Simulation summary

MnFe2Al3 (Pmmm) | r²SCAN | formation enthalpy -0.25 eV per atom
Ti2CuSi4 (Cmcm) | r²SCAN | formation enthalpy -0.49 eV per atom